δ-gallium sesquioxide by r2SCAN => D_calc 6.26 g/cc, signed distance to the hull of all other phases (positive above) 34 meV/atom, cohesion energy 4.89 eV per atom; vs measured: Ga2O3 (α (corundum type), R-3c): density 6.4762 g/cm³ (297 K, X-ray density); Ga2O3 (β, monoclinic, C2/m): cohesive energy 4.9031 eV per atom (0 K)
LuBiO4 in P21/c, No. 14, (111) surface by HSE06, as a correction to r2SCAN+rVV10 (remark: about 0.5 eV less on a face of like energy; a learned potential puts a cut that couldn't be used 0.32 J/m² lower) => HSE06 ionization potential 7.51 eV, hybrid-functional (HSE06) electron affinity at the most stable facet 5.07 eV
η-AuSn4 in Ccce, No. 68 by r2SCAN+rVV10 => modulus of rigidity (G) 13 GPa, Young's modulus E 37 GPa; vs measured: AuSn4 (Aea2): Young's modulus 71.1 GPa (bulk specimen, resonance)
BaNd2PdO5 in P4/mbm, (110) surface by r2SCAN+rVV10 => surface energy per unit area 1.68 J m-2
CoAl3 in Pnma, (201) surface, no spin by r2SCAN => surface energy per unit area 1.64 J m-2
Y5Zr16N24 in P-3m1, No. 164 by r2SCAN => mean atomic volume 13.6 Å3/atom
NaHg2InS4 in I-42m, No. 121 by r2SCAN => computed energy gap 0.99 eV
WNiPt in Imm2 by r2SCAN => D_calc 17.63 g/cc, signed distance to the hull of all other phases (positive above) 8 meV/atom, cohesion energy 6.31 eV per atom, DOS(EF) 0.54 per eV per atom
K2SbOF5 in P21/m, No. 11, (20-1) surface by r2SCAN => surface energy per unit area 0.20 J m-2
ScTi2Mo2Tc2 in R-3m, No. 166 by r2SCAN => mean formation energy of a set of vacancies 2.31 eV
Hf15Ti4C16As4 in R-3m by r2SCAN+rVV10 => total magnetic moment per atom 0.00 μB/atom
La3InO6 in P21/c, (010) surface by r2SCAN => surface energy per unit area 0.95 J m-2
Tl2Si2O5 in Fm-3m, No. 225 by HSE06 => total magnetic moment per atom 0.00 μB/atom
Tl2ZrO3 in Cmcm by HSE06 => computed energy gap 2.25 eV
ordered In0.25Ga0.75Sb0.75As0.25 in Pmn21, No. 31 by the study of doping limits (r2SCAN, against HSE06's band edges) => p-type pinning level E_pin − E_VBM -0.92 eV, n-type pinning energy below the CBM -0.55 eV
SrZn3O4 in Cmc21, No. 36 by HSE06 => computed minimum direct energy gap 3.03 eV, computed electronic band gap Eg with SOC included 3.03 eV
HgBe3Te4 in Pmn21, No. 31 by r2SCAN+rVV10 => total magnetic moment per atom 0.00 μB/atom
OsC2O2IBr in Cc, No. 9 by HSE06 => computed energy gap 3.06 eV
LiRh8CuIn10 in P4/m, No. 83, (100) surface by r2SCAN+rVV10 => surface energy per unit area 1.30 J m-2
SbSi3N3 in P63mc, No. 186, (10-10) surface by r2SCAN => semilocal IP 5.39 eV, CBM depth below vacuum (semi-local functional) 3.56 eV
CsAgZrSeS2 in P21/m, No. 11 by r2SCAN => ε_elec from r2SCAN 6.11
cadmium hydroxide chloride in P63mc, No. 186 by r2SCAN+rVV10 => electron effective mass 0.33 mₑ
Sc5Ti2Al13 in P4/mmm, (100) surface by r2SCAN => surface energy per unit area 1.41 J m-2
Ba2Mg2CuP3 in P63/mmc, No. 194 by r2SCAN+rVV10 => mean atomic volume 24.1 Å3/atom